DFT-r2SCAN gives TiSi₂ (space group #70) (C54 structure, axes b < a < c, in biaxial tension in (010), equal strains in the plane, free along its normal) (remark: past the first instability in r2SCAN) a Ti-Si bond length (most elongated bond) under a biaxial strain of 10% of 3.212 Å, a Ti-Si bond length (most elongated bond) under a biaxial strain of 12% of 3.318 Å, a Ti-Si bond length (most elongated bond) under a biaxial strain of 14% of 3.420 Å, a Ti-Si bond length (most elongated bond) under a biaxial strain of 16% of 3.516 Å, a Ti-Si bond length (most elongated bond) under a biaxial strain of 18% of 3.606 Å and a Ti-Si bond length (most elongated bond) under a biaxial strain of 20% of 3.691 Å.
ωB97M-V/SMD//B3LYP-D4 predicts that the first intermediate in the aqueous oxidation of the Ge-Si bond of Ge(SiH3)(OH)2-SiH3 (a cluster model of SiGe) by HOCl (3 further explicit waters, etchant at 1 mol/L, multistep oxidation; at this point: with the bond whole) has a bond order (Wiberg) of the Ge–Si linkage to the departing fragment of 0.56, an IAO partial charge of the central Ge of 0.61 e and a leaving-silicon IAO charge of 0.77 e.
ωB97M-V//ωB97X-D3(BJ) predicts that formation of the Br⁺ fragment ion from gaseous TiClBr₃⁺ by neutral loss of TiClBr₂ (remark: not checked against measurements; unsure, as CCSD(T) disagrees) has a fragmentation energy at 0 K of 4.17 eV.
r²SCAN-D4//ωB97X-D3(BJ) gives the Br-loss channel forming HfCl⁻ in DEA to gaseous HfClBr (remark: not checked against measurements) a minimum energy thermochemically required for the reaction at 0 K of 4.14 eV.
ωB97M-V/SMD//B3LYP-D4 gives the first transition state in the aqueous cleavage of the Si-Si bond of Si(SiH3)2(OH)-SiH3 (a cluster model of silicon) by NH2O⁻ (3 further explicit waters, etchant at 1 mol/L, associative path; at this point: Si-O forms and H transfer) a Wiberg bond order between the central Si and the leaving Si of 0.94, an IAO partial charge of the central Si of 0.60 e, a leaving-silicon IAO charge of 0.35 e and a Wiberg bond index of the forming Si–O bond of 0.18.
DFT-r2SCAN predicts that SnRhZr (space group #189) (after r2SCAN structural relaxation) has a mean Fermi velocity v_F of 5.05 ×10⁵ m/s.
DFT-HSE06 predicts that a C vacancy near the interface of SiO2 on 4H-SiC(11-20) (3.8 Å into the 4H-SiC from interface 1, at a site bonded to 4 Si) (remark: one site in one model; shallow levels aren't counted) has an equilibrium charge state for E_F = E_VBM of 4H-SiC of 2 e and an equilibrium defect charge with E_F aligned to the bottom of the conduction band of 4H-SiC of -2 e.
optB86b-vdW on r²SCAN geometries gives interstitial Si in TaN (space group P-6m2) (remark: not checked against measurements; it pushes an atom of N off its site) a dissolution energy of Si, referenced to bulk Si of 8.63 eV.
DFT-HSE06 predicts that B on Ga's site next to a vacancy of Ga in wurtzite GaN (space group P63mc) (net spin 1 μB at charge +2 and 0 μB at charge +1, in a metastable form at charge +1) (remark: the same atoms are lower as another defect; the spin is unsure; may be a broken-symmetry spin state; such energies were too low in their lab check) has a vertical emission energy for radiative capture of an electron by the defect in charge state +2 of 2.04 eV and a vertical valence-band-to-defect transition energy, initial charge +2 of 1.17 eV.
HSE06 on r²SCAN geometries predicts that an In atom (neighbours O at 2.05, 2.07, 2.13, 2.30, 2.39 and 2.51 Å; nearest metal Zn at 2.94 Å; 2.57 Å from the defect) at an O vacancy (charge +2; the missing O was bonded to 3 In; nearest metals In at 2.3 Å, In at 2.6 Å, In at 2.7 Å, Ga at 2.8 Å and Ga at 3.1 Å) in amorphous InGaZnO4 (cooled at 3 K/ps) (remark: such values missed their lab check, which had only other elements; a learned potential made the glass; the sign means little, as η is near 1) has a C_Q (e²qQ/h) of ¹¹⁵In of 374 MHz and an EFG tensor asymmetry of 0.95.
LAK on r²SCAN geometries gives an O atom (bonded to 1 Ga and 3 Zn; 3.38 Å from the defect) at an O vacancy (charge +2; the missing O was bonded to 1 Ga and 2 Zn; nearest metals Zn at 2.3 Å, Zn at 2.6 Å, Zn at 2.7 Å, Zn at 2.7 Å and Ga at 3.1 Å) in Ga-Zn-O in the amorphous phase (Ga:Zn at. ratio 1:5) (remark: such values missed their lab check; a learned potential made the glass; includes a lasting rearrangement of the glass) a ¹⁷O NMR quadrupolar coupling parameter C_Q of -3.20 MHz.
r²SCAN-D4/SMD//B3LYP-D4 gives the cleavage of the Si-N bond in Si(NHSiH₃)(OH)₂-NHSiH₃ (a Si3N4 model cluster) by aqueous F⁻ (3 additional explicit water molecules, 1 M etchant, associative mechanism) (remark: this method missed its lab check; the change with temperature is unreliable; ωB97M-V's Si-N barriers are far below those from measured etch rates) a log10 of the pseudo-first-order Eyring rate constant per bond in s⁻¹ at 80 °C and 1 mol/L etchant of 3.5.
rev-vdW-DF2 gives H(ads) on Mo(110) with an existing CN coverage of 4.6 nm⁻² (1.75 nm² of surface per periodic cell) a q_ads (Bader) of -0.40 e, a change in work function due to adsorption of 0.00 eV and a highest-frequency harmonic mode of the adsorbate of 1282 cm-1.
scalar-relativistic PBE0 predicts that an isolated neutral Cr–Br atom pair (pair energy minus the sum of the isolated-atom energies, lowest state found) (remark: not checked against measurements) has a pair potential V(r) at r = 2 Å of -2.345 eV.
RPBE//rev-vdW-DF2 predicts that the reaction CH3C(C)CH3* + O* → CH3C(C)CH2* + OH* on W(110) has an activation barrier with respect to the separately adsorbed reactants of 1.29 eV.
harmonic transition-state theory on optB88-vdW//rev-vdW-DF2 gives the reaction Ni(iPr-dad)2* → Ni(CH3CH(CH3)NCHCHNC(CH3)CH3)(iPr-dad)* + H* on Ni/Si-terminated NiSi(111) precovered with 13.0 Si per nm² (1.54 nm² cell, iPr-dad: 1,4-diisopropyl-1,4-diazabutadiene) (remark: the same calculation in rev-vdW-DF2 missed its lab check on clean surfaces' barriers; the search may have missed a lower arrangement of the layer) a log10(k_1/s⁻¹), forward step, T = 200 °C of 6.8, a log10(k_1/s⁻¹), forward step, T = 300 °C of 7.7, a log10(k_1/s⁻¹), forward step, T = 400 °C of 8.3 and a log10 of the reactive sticking probability at 300 °C of 0.0.